Relaxed structures from a DFT study of interstitial S at the 90° Shockley partial in Si (Fd-3m)

They can include metastable forms and reference structures, such as a clean host or a free molecule. Learned potentials proposed many of the starting structures, and made any amorphous part.

The defect in the dipole's cell (SSi576), relaxed in r2SCAN:
577
Lattice="18.8433 -18.9121 -0.0004 21.0148 18.9121 -0.0003 0 0 15.3992" pbc="T T T"
Si 16.451 -12.989 0.05
Si 23.081 -12.989 0.045
Si 18.667 -12.201 0.041
Si 25.254 -12.156 0.036
Si 11.929 -9.843 0.038
Si 18.637 -9.841 -0.002
Si 14.169 -9.045 0.003
Si 27.816 0.531 0.002
Si 26.251 9.072 0.009
Si 21.786 9.856 0.001
Si 28.494 9.863 0.039
Si 15.178 12.152 0.033
Si 21.756 12.215 0.039
Si 17.346 12.998 0.038
Si 21.004 -16.149 0.102
Si 16.546 -15.349 0.091
Si 7.476 -6.65 0.056
Si 9.707 -5.784 0.05
Si 9.697 -3.369 0.069
Si 31.787 -2.883 0.113
Si 5.069 -2.744 0.11
Si 28.286 2.85 0.082
Si 35.348 2.756 0.102
Si 8.645 2.898 0.128
Si 30.692 3.399 0.106
Si 4.338 3.571 0.102
Si 30.713 5.81 0.063
Si 32.946 6.671 0.057
Si 23.969 13.006 0.051
Si 17.251 15.351 0.092
Si 23.872 15.365 0.093
Si 19.424 16.163 0.097
Si 37.94 -0.392 0.181
Si 2.481 0.407 0.191
Si 35.679 0.398 0.228
Si 4.738 -0.389 0.261
Si 31.307 -0.603 0.475
Si 9.09 0.62 0.532
Si 11.359 0.628 1.422
Si 29.063 -0.628 1.531
Si 15.743 -0.397 1.689
Si 24.62 0.431 1.743
Si 26.368 -5.929 1.842
Si 26.424 -3.593 1.812
Si 13.151 -3.471 1.824
Si 19.902 -3.54 1.827
Si 28.634 -2.91 1.796
Si 15.451 -2.742 1.818
Si 22.138 -2.732 1.819
Si 22.378 -0.377 1.778
Si 18.005 0.393 1.752
Si 18.282 2.741 1.816
Si 11.774 2.909 1.783
Si 13.989 3.592 1.801
Si 20.515 3.552 1.833
Si 14.053 5.929 1.839
Si 15.293 -9.837 1.932
Si 21.945 -9.844 1.917
Si 28.521 -9.797 1.86
Si 17.525 -9.054 1.918
Si 24.141 -9.038 1.906
Si 30.742 -6.791 1.851
Si 17.56 -6.691 1.876
Si 24.162 -6.695 1.865
Si 13.087 -5.851 1.881
Si 19.793 -5.899 1.867
Si 24.938 2.784 1.858
Si 20.629 5.911 1.87
Si 27.308 5.971 1.948
Si 16.26 6.695 1.865
Si 22.859 6.709 1.885
Si 9.685 6.799 1.857
Si 16.286 9.037 1.904
Si 22.898 9.071 1.922
Si 11.906 9.805 1.859
Si 18.48 9.852 1.916
Si 25.127 9.861 1.94
Si 17.69 -16.141 2.022
Si 19.888 -15.347 2.018
Si 13.087 -13.015 1.985
Si 19.783 -12.992 1.971
Si 15.315 -12.208 1.97
Si 21.981 -12.198 1.963
Si 10.816 -9.016 1.965
Si 10.829 -6.613 1.964
Si 32.921 -5.987 1.955
Si 6.32 -5.881 1.986
Si 32.864 -3.654 2.023
Si 6.248 -3.509 2.022
Si 34.991 -2.758 2.022
Si 8.469 -2.646 2.03
Si 31.947 2.667 2.038
Si 5.437 2.771 2.037
Si 34.174 3.523 2.019
Si 27.195 3.631 1.97
Si 7.565 3.662 2.04
Si 7.506 5.994 1.966
Si 29.593 6.653 1.979
Si 29.61 9.052 1.971
Si 18.446 12.206 1.957
Si 25.107 12.229 1.971
Si 20.642 13.006 1.969
Si 20.539 15.362 2.014
Si 22.735 16.157 2.025
Si 1.409 -0.396 2.108
Si 39.014 0.412 2.099
Si 34.613 -0.411 2.178
Si 5.808 0.425 2.208
Si 32.326 0.318 2.338
Si 8.086 -0.309 2.391
Si 12.373 -0.304 3.418
Si 28.03 0.322 3.471
Si 25.737 -0.389 3.612
Si 14.667 0.403 3.589
Si 29.655 -3.76 3.733
Si 23.2 -3.528 3.748
Si 18.813 -2.751 3.749
Si 25.42 -2.735 3.726
Si 12.027 -2.645 3.741
Si 19.064 -0.399 3.692
Si 21.309 0.416 3.704
Si 14.995 2.745 3.718
Si 17.217 3.533 3.744
Si 10.771 3.757 3.733
Si 18.637 -9.841 3.848
Si 25.225 -9.824 3.835
Si 27.422 -9.051 3.789
Si 20.852 -9.048 3.837
Si 14.198 -6.666 3.81
Si 20.885 -6.689 3.796
Si 27.427 -6.732 3.77
Si 29.649 -6.063 3.767
Si 16.453 -5.902 3.796
Si 23.099 -5.885 3.786
Si 16.552 -3.54 3.75
Si 28.382 2.675 3.783
Si 21.587 2.768 3.765
Si 23.84 3.568 3.783
Si 17.326 5.887 3.783
Si 23.958 5.932 3.815
Si 10.778 6.062 3.77
Si 12.999 6.734 3.768
Si 19.537 6.699 3.798
Si 13.005 9.053 3.784
Si 19.574 9.057 3.835
Si 15.202 9.827 3.829
Si 16.552 -15.347 3.941
Si 16.454 -12.987 3.9
Si 23.081 -12.99 3.894
Si 18.669 -12.2 3.891
Si 25.254 -12.158 3.885
Si 11.929 -9.845 3.888
Si 14.169 -9.046 3.853
Si 7.476 -6.644 3.909
Si 9.708 -5.781 3.902
Si 9.698 -3.366 3.92
Si 30.72 3.389 3.931
Si 30.714 5.806 3.909
Si 26.198 6.743 3.864
Si 32.947 6.668 3.906
Si 26.242 9.106 3.881
Si 21.786 9.856 3.851
Si 28.493 9.873 3.896
Si 15.175 12.161 3.872
Si 21.758 12.215 3.888
Si 17.346 13 3.885
Si 23.971 13.007 3.902
Si 17.249 15.353 3.936
Si 23.876 15.365 3.941
Si 19.424 16.163 3.944
Si 21.005 -16.148 3.951
Si 31.78 -2.891 3.957
Si 5.072 -2.744 3.959
Si 37.946 -0.392 4.029
Si 2.486 0.407 4.036
Si 35.356 2.759 3.953
Si 8.645 2.898 3.978
Si 4.338 3.57 3.951
Si 4.742 -0.388 4.108
Si 35.686 0.401 4.08
Si 31.334 -0.608 4.338
Si 9.089 0.62 4.382
Si 29.075 -0.617 5.275
Si 11.358 0.627 5.273
Si 15.736 -0.397 5.543
Si 28.656 -2.901 5.629
Si 22.4 -0.383 5.611
Si 17.993 0.395 5.61
Si 24.658 0.414 5.554
Si 11.773 2.909 5.633
Si 28.522 -9.801 5.71
Si 30.746 -6.801 5.698
Si 17.56 -6.691 5.726
Si 24.167 -6.692 5.714
Si 13.085 -5.853 5.731
Si 19.792 -5.9 5.717
Si 26.373 -5.922 5.69
Si 26.439 -3.583 5.652
Si 13.149 -3.473 5.675
Si 19.9 -3.541 5.679
Si 15.449 -2.742 5.669
Si 22.135 -2.733 5.67
Si 18.275 2.743 5.671
Si 24.963 2.76 5.686
Si 27.265 3.498 5.71
Si 13.988 3.59 5.651
Si 20.506 3.556 5.691
Si 14.053 5.927 5.688
Si 20.623 5.914 5.724
Si 16.261 6.692 5.71
Si 22.853 6.713 5.742
Si 9.685 6.796 5.707
Si 16.288 9.033 5.744
Si 11.908 9.797 5.708
Si 13.09 -13.015 5.835
Si 19.786 -12.99 5.821
Si 15.317 -12.208 5.82
Si 21.983 -12.196 5.813
Si 15.294 -9.837 5.782
Si 21.947 -9.842 5.767
Si 17.526 -9.054 5.769
Si 10.814 -9.021 5.815
Si 24.144 -9.036 5.755
Si 10.828 -6.617 5.814
Si 32.925 -5.993 5.8
Si 6.319 -5.877 5.839
Si 27.331 5.881 5.752
Si 7.506 5.992 5.816
Si 29.593 6.637 5.823
Si 29.608 9.041 5.819
Si 22.894 9.076 5.777
Si 18.481 9.85 5.763
Si 25.119 9.878 5.805
Si 18.449 12.204 5.801
Si 25.102 12.241 5.83
Si 20.645 13.005 5.817
Si 17.695 -16.139 5.872
Si 19.892 -15.346 5.868
Si 32.869 -3.661 5.863
Si 6.247 -3.507 5.873
Si 34.996 -2.763 5.869
Si 8.468 -2.644 5.881
Si 39.03 0.415 5.94
Si 31.957 2.66 5.881
Si 5.435 2.771 5.887
Si 34.179 3.524 5.868
Si 7.564 3.661 5.89
Si 20.545 15.36 5.858
Si 22.739 16.157 5.871
Si 1.419 -0.395 5.952
Si 34.631 -0.414 6.029
Si 5.805 0.425 6.059
Si 8.085 -0.308 6.242
Si 32.349 0.316 6.192
Si 28.038 0.327 7.212
Si 12.37 -0.305 7.27
Si 25.749 -0.39 7.442
Si 14.662 0.404 7.443
Si 19.076 -0.4 7.537
Si 21.329 0.412 7.541
Si 27.423 -9.052 7.637
Si 20.887 -6.688 7.646
Si 27.43 -6.733 7.616
Si 29.652 -6.067 7.61
Si 16.453 -5.902 7.646
Si 23.102 -5.884 7.634
Si 29.667 -3.764 7.569
Si 16.552 -3.54 7.601
Si 23.209 -3.527 7.595
Si 18.813 -2.751 7.599
Si 25.433 -2.736 7.569
Si 12.025 -2.646 7.592
Si 14.992 2.747 7.571
Si 28.393 2.661 7.614
Si 21.602 2.763 7.605
Si 17.212 3.537 7.598
Si 23.862 3.554 7.615
Si 10.77 3.756 7.584
Si 17.321 5.893 7.636
Si 10.778 6.06 7.621
Si 12.999 6.729 7.617
Si 13.007 9.047 7.632
Si 16.456 -12.986 7.75
Si 23.081 -12.99 7.744
Si 18.671 -12.199 7.741
Si 25.254 -12.158 7.735
Si 11.929 -9.848 7.738
Si 18.639 -9.839 7.698
Si 25.226 -9.825 7.685
Si 14.168 -9.048 7.703
Si 20.854 -9.046 7.687
Si 14.198 -6.667 7.661
Si 23.967 5.918 7.656
Si 19.533 6.701 7.652
Si 26.221 6.687 7.68
Si 19.57 9.059 7.688
Si 26.252 9.068 7.713
Si 15.208 9.811 7.671
Si 21.783 9.858 7.704
Si 28.493 9.864 7.742
Si 15.189 12.139 7.706
Si 21.754 12.217 7.741
Si 17.354 12.993 7.731
Si 21.004 -16.149 7.803
Si 16.557 -15.345 7.79
Si 7.475 -6.65 7.758
Si 9.706 -5.785 7.751
Si 9.696 -3.369 7.77
Si 31.797 -2.908 7.802
Si 5.069 -2.742 7.811
Si 35.362 2.76 7.802
Si 8.644 2.898 7.828
Si 30.729 3.378 7.775
Si 4.337 3.57 7.802
Si 30.716 5.797 7.756
Si 32.948 6.665 7.756
Si 23.966 13.013 7.758
Si 17.266 15.345 7.775
Si 23.871 15.369 7.795
Si 19.436 16.161 7.788
Si 37.973 -0.392 7.868
Si 2.482 0.407 7.89
Si 35.728 0.407 7.911
Si 4.739 -0.388 7.96
Si 31.354 -0.625 8.167
Si 9.087 0.62 8.234
Si 29.07 -0.632 9.007
Si 11.356 0.628 9.124
Si 15.742 -0.397 9.392
Si 24.672 0.413 9.395
Si 30.752 -6.808 9.539
Si 26.377 -5.924 9.537
Si 26.452 -3.585 9.496
Si 13.149 -3.474 9.525
Si 19.903 -3.54 9.526
Si 28.673 -2.907 9.466
Si 15.449 -2.742 9.519
Si 22.139 -2.732 9.515
Si 22.412 -0.382 9.455
Si 18.003 0.394 9.456
Si 18.282 2.743 9.517
Si 24.973 2.758 9.53
Si 11.772 2.909 9.484
Si 13.986 3.593 9.503
Si 20.517 3.552 9.533
Si 14.052 5.93 9.541
Si 15.294 -9.837 9.632
Si 21.948 -9.842 9.617
Si 28.521 -9.8 9.561
Si 17.526 -9.054 9.618
Si 24.144 -9.035 9.605
Si 17.561 -6.691 9.576
Si 24.169 -6.691 9.562
Si 32.943 -6.032 9.633
Si 13.085 -5.854 9.581
Si 19.794 -5.899 9.566
Si 27.276 3.483 9.557
Si 20.628 5.911 9.571
Si 27.334 5.866 9.596
Si 16.258 6.698 9.565
Si 22.86 6.706 9.585
Si 9.684 6.796 9.558
Si 16.284 9.041 9.602
Si 22.897 9.069 9.623
Si 11.909 9.792 9.555
Si 18.478 9.852 9.616
Si 25.128 9.856 9.64
Si 17.69 -16.14 9.725
Si 19.888 -15.347 9.72
Si 13.091 -13.016 9.685
Si 19.784 -12.991 9.672
Si 15.318 -12.208 9.67
Si 21.982 -12.196 9.663
Si 10.813 -9.024 9.664
Si 10.827 -6.619 9.664
Si 6.318 -5.881 9.688
Si 32.916 -3.715 9.675
Si 6.245 -3.509 9.723
Si 35.021 -2.773 9.707
Si 8.466 -2.646 9.731
Si 31.964 2.656 9.731
Si 5.435 2.771 9.738
Si 34.183 3.524 9.718
Si 7.564 3.661 9.741
Si 7.505 5.992 9.667
Si 29.593 6.629 9.67
Si 29.608 9.035 9.666
Si 18.446 12.205 9.656
Si 25.106 12.226 9.673
Si 20.641 13.006 9.67
Si 20.539 15.362 9.713
Si 22.734 16.16 9.726
Si 1.413 -0.393 9.809
Si 34.684 -0.419 9.844
Si 39.021 0.413 9.799
Si 5.804 0.425 9.911
Si 32.43 0.316 9.971
Si 8.084 -0.309 10.093
Si 28.036 0.304 10.937
Si 12.372 -0.305 11.119
Si 25.76 -0.404 11.282
Si 14.666 0.403 11.291
Si 29.703 -3.781 11.405
Si 16.554 -3.54 11.45
Si 23.207 -3.53 11.442
Si 18.816 -2.751 11.448
Si 25.43 -2.741 11.407
Si 12.025 -2.646 11.441
Si 19.083 -0.4 11.386
Si 21.338 0.411 11.388
Si 14.995 2.746 11.419
Si 17.217 3.536 11.445
Si 10.77 3.757 11.434
Si 18.638 -9.841 11.548
Si 25.226 -9.823 11.535
Si 20.853 -9.048 11.537
Si 27.423 -9.05 11.489
Si 14.198 -6.668 11.51
Si 20.887 -6.689 11.495
Si 27.429 -6.729 11.467
Si 29.656 -6.08 11.451
Si 16.453 -5.902 11.496
Si 23.102 -5.886 11.483
Si 28.392 2.625 11.477
Si 21.607 2.762 11.453
Si 23.867 3.554 11.46
Si 17.324 5.892 11.485
Si 23.969 5.917 11.504
Si 10.778 6.062 11.471
Si 12.998 6.736 11.47
Si 19.537 6.7 11.499
Si 26.223 6.684 11.524
Si 13.004 9.055 11.488
Si 19.572 9.058 11.537
Si 15.202 9.825 11.533
Si 16.547 -15.349 11.644
Si 16.452 -12.989 11.601
Si 23.081 -12.989 11.594
Si 18.668 -12.201 11.591
Si 25.254 -12.157 11.586
Si 11.928 -9.851 11.587
Si 14.167 -9.049 11.552
Si 7.475 -6.652 11.606
Si 9.706 -5.785 11.6
Si 9.696 -3.369 11.62
Si 31.873 -3.001 11.616
Si 30.72 3.367 11.625
Si 30.714 5.787 11.602
Si 32.944 6.661 11.605
Si 26.253 9.064 11.559
Si 21.785 9.855 11.551
Si 28.494 9.861 11.59
Si 15.178 12.156 11.578
Si 21.755 12.215 11.59
Si 17.348 12.995 11.586
Si 23.969 13.006 11.602
Si 17.255 15.346 11.637
Si 23.872 15.365 11.643
Si 19.426 16.163 11.645
Si 21.004 -16.148 11.653
Si 5.068 -2.744 11.66
Si 37.952 -0.391 11.729
Si 2.481 0.407 11.742
Si 35.348 2.755 11.66
Si 8.644 2.898 11.678
Si 4.337 3.571 11.652
Si 4.738 -0.389 11.811
Si 35.695 0.397 11.778
Si 31.549 -0.715 11.895
Si 9.088 0.62 12.083
Si 29.283 -0.844 12.476
Si 11.358 0.628 12.973
Si 15.743 -0.397 13.239
Si 24.689 0.421 13.235
Si 26.452 -3.563 13.34
Si 28.69 -2.936 13.32
Si 22.424 -0.383 13.303
Si 18.005 0.394 13.303
Si 11.773 2.909 13.333
Si 28.52 -9.799 13.412
Si 30.742 -6.792 13.402
Si 17.56 -6.692 13.425
Si 24.172 -6.684 13.413
Si 13.085 -5.854 13.43
Si 19.794 -5.9 13.415
Si 26.38 -5.908 13.389
Si 13.15 -3.473 13.374
Si 19.906 -3.54 13.376
Si 15.451 -2.742 13.368
Si 22.144 -2.732 13.365
Si 18.284 2.743 13.366
Si 24.968 2.767 13.385
Si 27.264 3.488 13.419
Si 13.988 3.593 13.351
Si 20.519 3.552 13.381
Si 14.053 5.93 13.39
Si 20.63 5.911 13.42
Si 27.33 5.869 13.447
Si 16.259 6.697 13.414
Si 22.862 6.706 13.433
Si 9.684 6.797 13.408
Si 11.905 9.804 13.411
Si 13.082 -13.022 13.537
Si 19.785 -12.99 13.522
Si 15.31 -12.212 13.52
Si 21.983 -12.194 13.513
Si 15.291 -9.84 13.481
Si 21.949 -9.839 13.467
Si 17.524 -9.055 13.468
Si 10.813 -9.024 13.513
Si 24.146 -9.031 13.455
Si 10.827 -6.619 13.513
Si 32.927 -6.005 13.515
Si 6.319 -5.881 13.536
Si 7.506 5.993 13.517
Si 29.593 6.628 13.518
Si 16.285 9.04 13.453
Si 29.608 9.034 13.515
Si 22.898 9.069 13.471
Si 18.479 9.852 13.466
Si 25.128 9.858 13.486
Si 18.445 12.206 13.508
Si 25.106 12.227 13.521
Si 20.641 13.006 13.519
Si 17.691 -16.14 13.574
Si 19.888 -15.346 13.569
Si 32.885 -3.68 13.588
Si 6.246 -3.51 13.572
Si 35.003 -2.767 13.571
Si 8.467 -2.646 13.581
Si 31.922 2.638 13.595
Si 5.436 2.771 13.587
Si 34.152 3.513 13.573
Si 7.564 3.662 13.591
Si 20.538 15.361 13.564
Si 22.733 16.157 13.575
Si 1.409 -0.396 13.659
Si 34.62 -0.422 13.718
Si 39.016 0.412 13.652
Si 5.805 0.424 13.76
S 29.253 0.763 13.846
Si 8.085 -0.309 13.942
Si 32.331 0.281 13.872
Si 12.373 -0.305 14.967
Si 14.667 0.403 15.139
Si 19.084 -0.4 15.232
Si 25.651 -0.388 15.192
Si 21.339 0.412 15.236
Si 27.423 -9.046 15.337
Si 20.885 -6.689 15.345
Si 27.427 -6.725 15.318
Si 29.647 -6.05 15.316
Si 16.454 -5.901 15.345
Si 23.1 -5.886 15.335
Si 29.665 -3.743 15.298
Si 16.555 -3.539 15.299
Si 23.206 -3.529 15.294
Si 18.817 -2.751 15.296
Si 25.432 -2.743 15.274
Si 12.026 -2.646 15.29
Si 14.996 2.746 15.267
Si 21.603 2.763 15.304
Si 17.218 3.536 15.293
Si 23.861 3.559 15.315
Si 10.771 3.757 15.283
Si 17.325 5.892 15.334
Si 10.778 6.062 15.32
Si 12.998 6.735 15.319
Si 19.538 6.7 15.348
Si 13.004 9.055 15.337
Si 25.226 -9.822 15.385
Si 20.852 -9.048 15.386
Si 14.199 -6.665 15.359
Si 23.967 5.922 15.356
Si 26.219 6.696 15.377
Si 19.573 9.058 15.386
Si 15.204 9.822 15.384
